[PBEsol ΔSCF on r2SCAN+rVV10 geometries] (001) facet of monoclinic-phase HfO2, fluorinated to 7.6 bridging F per nm², C atom (bonded to 3 H and Si, and to Hf of the surface) of intact adsorbed SiMe3(NHSiMe3), surface concentration Γ = 0.95 nm⁻² (remark: not checked against measurements; one of several forms of this termination; the surface is metastable, as it has a lower form): core-level C 1s binding-energy shift (relative to C bonded to 3 H and Si in gaseous SiMe3(NHSiMe3)) = -0.09 eV
[HSE06 on r2SCAN geometries] InGaZnO4 with an amorphous structure, Zn atom (bonded to 3 O; to 4 O without the defect; 3.75 Å from the defect) at interstitial H (charge -1; as H on metal; nearest metals In at 1.8 Å, In at 2.2 Å, Zn at 2.4 Å, Ga at 3.1 Å and Ga at 3.3 Å) (remark: such values missed their lab check; a learned potential made the glass; usually not the lowest form at this charge; includes a lasting rearrangement of the glass): ⁶⁷Zn quadrupolar coupling constant C_Q = 56.6 MHz
[HSE06 ΔSCF on r2SCAN+rVV10 geometries] hydroxylated α-cristobalite SiO2(101) (single silanols, 4.9 OH/nm²), C atom (in a molecule with no bond to the surface; bonded to 3 H and C; one of 6 alike) of intact adsorbed Mo(NtBu)2(NMe2)2, surface concentration Γ = 0.61 nm⁻² (remark: its lab check passed, but had no case like this): binding energy Eb of the carbon 1s level with respect to the vacuum level of the surface without adsorbates (calibrated to one measured line) = 290.51 eV
[harmonic transition-state theory on r2SCAN+rVV10//rev-vdW-DF2] the reaction HCOOH* → CHOH* + O* on Ir(111) precovered with 1.9 (MeCp) per nm², 1.61 nm² cell (remark: the same calculation in rev-vdW-DF2 missed its lab check on clean surfaces' barriers; any barrier to entering the layer is left out): log10 of the probability of reaction per impinging gas molecule at 300 °C, provided the layer does not block it = -4.0
[r2SCAN with HSE06 band edges] cubic ordered Mg0.125Zn0.875Se (space group #216), Pt_Zn, chemically ordered alloy, 4b site, 4 Se neighbors, mean bond length 2.47 Å: highest stable charge q = 1 e
[r²SCAN] beta-Si3N4 (space group #176), Cd_Si, charge state -2: interatomic separation r(Cd-N) for the 2 N atoms closest to Cd = 2.07 angstrom, stretching force constant between cadmium and each of its 2 nearest nitrogen atoms = 12.2 eV/Å², Cd–N distance (3rd to 4th nearest N atoms) = 2.09 angstrom, Cd–N stretching force constant for the 3rd to 4th nearest N atoms = 10.8 eV/Å²
[r2SCAN+rVV10//rev-vdW-DF2] the reaction Ru(EtCp)(dmpd)* → Ru(CH3C(CH2)CHC(CH2)CH2)(EtCp)* + H* on Ru(10-15) precovered with 5.9 CO per nm², 1.69 nm² cell, dmpd: 2,4-dimethylpentadienyl (remark: the same calculation in rev-vdW-DF2 missed its lab check on clean surfaces' barriers): activation energy from the adsorbed reactant = 0.68 eV
[r2SCAN+rVV10] near-interface V_O for SiO2 on the polar c-plane faces of 4H-SiC, 1.2 Å into the amorphous SiO2 from interface 2, the C face, (000-1), of 4H-SiC against SiO2, total charge 0, reaction: among the atoms of Si-Si + H2, a step that breaks H-H and forms Si-H and Si-H (remark: one path at one site in one model; a more direct path may be much lower; not checked against measurements): ETS − E(site⁰) − E(H2, gas) = 0.71 eV
[HSE06 (relaxed in HSE06) + transition-state theory with r2SCAN prefactors] O-site vacancy in 1:2 In:Zn amorphous oxide (cation atomic ratio) (remark: a learned potential made the glass; not checked against measurements): sample-to-sample σ of the diffusion activation energy Ea(D), charge +2, temperature range 100–400 °C = 0.14 eV
[r2SCAN ΔSCF on r2SCAN+rVV10 geometries] bare (-111) surface of monoclinic ZrO2, surface Zr atom (bonded to 6 O, and to Cl of the adsorbate; 1.4 Å below the adsorbate-free surface's top heavy atom; one of 3 alike) beside intact adsorbed Si2Cl6, surface concentration Γ = 0.75 nm⁻² (remark: its lab check passed, but had no case like this; at best metastable, as a reacted form is lower; less sure for a transition metal in a compound): Zr 3d5/2 binding energy shift relative to the substrate peak = 0.06 eV, initial-state contribution to the Zr 3d5/2 core-level shift relative to the substrate peak = 0.04 eV, ΔBE_final(Zr 3d5/2) vs. substrate peak = 0.02 eV
[G0W0 from r2SCAN + r2SCAN relaxation energies] cubic ordered In0.25Al0.75As (space group #215), Ru_i, chemically ordered alloy (remark: a lower state may be missing; less sure for a partly filled d or f shell; not converged with the cell's size; not checked against measurements): (2+/1+) CTL above the VBM = 0.65 eV
[HSE06 on r2SCAN geometries] amorphous Ga-Zn-O with Ga:Zn = 2:1, O atom (neighbours Ga at 1.83 Å (which has 4 O), Ga at 1.87 Å (4 O), Zn at 1.94 Å (3 O); 2.61 Å from the defect) at interstitial H (charge -1; as H on metal; nearest metals Zn at 1.6 Å, Zn at 1.7 Å, Zn at 2.8 Å, Ga at 3.0 Å and Zn at 3.1 Å) (remark: such values missed their lab check; a learned potential made the glass; usually not the lowest form at this charge): NQCC C_Q for ¹⁷O = 5.37 MHz, electric-field-gradient (EFG) asymmetry η = 0.21